Simulation summary

DFT-r2SCAN predicts that Ir4ZnB3 (No. 47) has a density of 15.24 g/cm^3, a crystal binding energy relative to isolated atoms of 6.16 eV per atom and an electronic DOS g(E_F) of 0.304 per eV per atom.
DFT-r2SCAN predicts that Li2MoN2 (No. 194) has a density of 5.26 g/cm^3 and a crystal binding energy relative to isolated atoms of 4.47 eV per atom.
DFT-r2SCAN predicts that InTiAsO6 (No. 149) has a density of 5.68 g/cm^3 and a crystal binding energy relative to isolated atoms of 5.14 eV per atom.
r2SCAN+rVV10 gives TaRuH (No. 51) a density of 14.20 g/cm^3, a crystal binding energy relative to isolated atoms of 6.02 eV per atom and an electronic DOS g(E_F) of 0.64 per eV per atom.
r2SCAN+rVV10 predicts that YPd3S4 (No. 223) has a density of 6.07 g/cm^3, a formation energy ΔE_cp relative to the most competing phases of 3 meV atom⁻¹, a crystal binding energy relative to isolated atoms of 4.80 eV per atom and an electronic DOS g(E_F) of 0.43 per eV per atom.
DFT-r2SCAN predicts that Zr9Ni8 (No. 71) has a density of 7.39 g/cm^3, a formation energy ΔE_cp relative to the most competing phases of 30 meV atom⁻¹, a crystal binding energy relative to isolated atoms of 5.60 eV per atom and an electronic DOS g(E_F) of 0.67 per eV per atom.
DFT-r2SCAN predicts that fergusonite-type NdTaO4 has a density of 8.11 g/cm^3 and a formation energy ΔE_cp relative to the most competing phases of -61 meV atom⁻¹.
rev-vdW-DF2 gives Pb6BeI14 (No. 146) (without spin polarization) a density of 5.76 g/cm^3.
optB86b-vdW gives TlBiCl6 (No. 5) a density of 4.40 g/cm^3 and a formation energy ΔE_cp relative to the most competing phases of 5 meV atom⁻¹.
r2SCAN+rVV10 predicts that TlHgAsS3 (No. 64) has a density of 6.36 g/cm^3, a formation energy ΔE_cp relative to the most competing phases of 1 meV atom⁻¹ and a crystal binding energy relative to isolated atoms of 2.86 eV per atom. Experiment gives TlHgAsS3 (christite, P21/c) a density of 6.37 g/cm³ (calculated from the unit cell, X-ray).
DFT-r2SCAN gives LaGaSi (No. 109) a density of 5.83 g/cm^3, a formation energy ΔE_cp relative to the most competing phases of -14 meV atom⁻¹, a crystal binding energy relative to isolated atoms of 4.62 eV per atom and an electronic DOS g(E_F) of 0.27 per eV per atom.
DFT-r2SCAN gives BaCO3 (No. 160) a density of 4.38 g/cm^3, a formation energy ΔE_cp relative to the most competing phases of 21 meV atom⁻¹ and a crystal binding energy relative to isolated atoms of 6.06 eV per atom. In experiments on BaCO3 (witherite, Pnma), the density is 4.29 g/cm³ (specific gravity).
r2SCAN+rVV10 predicts that HfW2Au (No. 129) has a density of 17.99 g/cm^3, a formation energy ΔE_cp relative to the most competing phases of 68 meV atom⁻¹, a crystal binding energy relative to isolated atoms of 7.05 eV per atom and an electronic DOS g(E_F) of 0.33 per eV per atom.
HSE06+D3 predicts that Hg4Se3S5O28 (No. 1) has a density of 4.48 g/cm^3 and a formation energy ΔE_cp relative to the most competing phases of 66 meV atom⁻¹.
r2SCAN+rVV10 predicts that CsPt2As2 (I4/mmm) has a density of 8.79 g/cm^3, a crystal binding energy relative to isolated atoms of 4.31 eV per atom and an electronic DOS g(E_F) of 0.43 per eV per atom.
DFT-r2SCAN gives AuBe5-type ZrNi5 (No. 216) a density of 8.70 g/cm^3, a formation energy ΔE_cp relative to the most competing phases of 0 meV atom⁻¹, a crystal binding energy relative to isolated atoms of 5.13 eV per atom and an electronic DOS g(E_F) of 0.68 per eV per atom.
DFT-r2SCAN predicts that CdZn25OS25 (No. 146) has a density of 4.22 g/cm^3, a formation energy ΔE_cp relative to the most competing phases of 12 meV atom⁻¹ and a crystal binding energy relative to isolated atoms of 3.19 eV per atom.
DFT-r2SCAN predicts that CsCl-type YZn has a density of 5.65 g/cm^3, a formation energy ΔE_cp relative to the most competing phases of -22 meV atom⁻¹, a crystal binding energy relative to isolated atoms of 3.18 eV per atom and an electronic DOS g(E_F) of 0.95 per eV per atom.
DFT-r2SCAN gives LaTi3SnSb3 (Fmmm) a density of 6.87 g/cm^3, a formation energy ΔE_cp relative to the most competing phases of 24 meV atom⁻¹, a crystal binding energy relative to isolated atoms of 4.35 eV per atom and an electronic DOS g(E_F) of 0.54 per eV per atom.
DFT-r2SCAN predicts that Na3Al3(PO4)4 (C2/c) has a density of 2.86 g/cm^3, a formation energy ΔE_cp relative to the most competing phases of -10 meV atom⁻¹ and a crystal binding energy relative to isolated atoms of 5.56 eV per atom.
r2SCAN+rVV10 predicts that BSe (No. 166) has a density of 4.59 g/cm^3, a formation energy ΔE_cp relative to the most competing phases of 12 meV atom⁻¹ and a crystal binding energy relative to isolated atoms of 4.73 eV per atom.
DFT-r2SCAN predicts that La3Fe2H13 (No. 160) has a density of 4.58 g/cm^3, a formation energy ΔE_cp relative to the most competing phases of -2 meV atom⁻¹ and a crystal binding energy relative to isolated atoms of 3.34 eV per atom.
DFT-r2SCAN predicts that hexagonal Ni2In has a density of 9.45 g/cm^3, a formation energy ΔE_cp relative to the most competing phases of 138 meV atom⁻¹, a crystal binding energy relative to isolated atoms of 3.91 eV per atom and an electronic DOS g(E_F) of 0.49 per eV per atom.
r2SCAN+rVV10 predicts that CuAl3P2Se2 (No. 115) has a density of 3.62 g/cm^3, a formation energy ΔE_cp relative to the most competing phases of 6 meV atom⁻¹ and a crystal binding energy relative to isolated atoms of 4.21 eV per atom.